compound; system; theory; result
rock salt GaN with Zn on 12.5% of the cation sites and Zr on 12.5% of the cation sites; stress-free, one quasi-random Ga36Zn6Zr6N48 cell; r²SCAN+rVV10; "effective CN of N 5.8; mean bond length around N 2.135 Å"
Y-substituted wurtzite Ga0.75Sc0.25N (16.7% cation-site substitution); relaxed lattice parameters and positions (zero stress), one Ga28Sc12Y8N48 SQS, no configurational averaging; r²SCAN+rVV10; "effective CN of N 3.7; mean bond length around N 2.019 Å"
AlN (wurtzite), Ga content 12.5% and La content 12.5% of cation sites; relaxed lattice parameters and positions (zero stress), one Al36Ga6La6N48 SQS, no configurational averaging; r²SCAN+rVV10; "effective CN of N 3.6; mean bond length around N 1.922 Å"
Al0.75Sc0.25N, layered hexagonal, buckling suppressed by constraint, Ga dopant on 16.7% of cation sites; in-plane cell vectors of the wurtzite phase's (0001) plane scaled by -2% biaxial strain, one special quasi-random Al28Sc12Ga8N48 cell; r²SCAN+rVV10; "effective CN of N 3.1; mean bond length around N 1.828 Å"
GaN (wurtzite), Ca content 16.7% and Hf content 16.7% of cation sites; (0001) film, +2% biaxial strain, one Ga32Ca8Hf8N48 SQS; r²SCAN+rVV10; "effective CN of N 3.6; mean bond length around N 2.008 Å"
AlN (wurtzite), Ga content 4.17% and Lu content 4.17% of cation sites; relaxed lattice parameters and positions (zero stress), one Al44Ga2Lu2N48 SQS, no configurational averaging; r²SCAN+rVV10; "effective CN of N 3.9; mean bond length around N 1.899 Å"
AlN (wurtzite), Ca content 16.7% and Ti content 16.7% of cation sites; (0001) film, -1% biaxial strain, one Al32Ca8Ti8N48 SQS; r²SCAN+rVV10; "effective CN of N 3.5; mean bond length around N 1.910 Å"
Mg+Si co-substituted rocksalt GaN (cation-site fractions: 8.33% Mg, 8.33% Si); relaxed lattice parameters and positions (zero stress), one Ga40Mg4Si4N48 SQS, no configurational averaging; r²SCAN+rVV10; "effective CN of N 5.8; mean bond length around N 2.084 Å"
wurtzite Al0.67Sc0.33N with Ti on 4.17% of the cation sites and C on 4.17% of the anion sites; stress-free, one quasi-random Al30Sc16Ti2C2N46 cell; r²SCAN+rVV10; "effective CN of N 3.8; mean bond length around N 1.950 Å; effective CN of C 3.9; mean bond length around C 2.019 Å"
GaN (wurtzite), Be content 4.17% and Sn content 4.17% of cation sites; relaxed lattice parameters and positions (zero stress), one Ga44Be2Sn2N48 SQS, no configurational averaging; r²SCAN+rVV10; "effective CN of N 4.0; mean bond length around N 1.942 Å"
wurtzite AlN with Ca on 8.33% of the cation sites and Ti on 8.33% of the cation sites; (0001) film at +1% biaxial strain, one quasi-random Al40Ca4Ti4N48 cell; r²SCAN+rVV10; "effective CN of N 3.7; mean bond length around N 1.913 Å"
In-doped rocksalt Al0.75Sc0.25N with 2.08% of the cation sites substituted; relaxed lattice parameters and positions (zero stress), one Al35Sc12InN48 SQS, no configurational averaging; r²SCAN+rVV10; "effective CN of N 5.8; mean bond length around N 2.081 Å"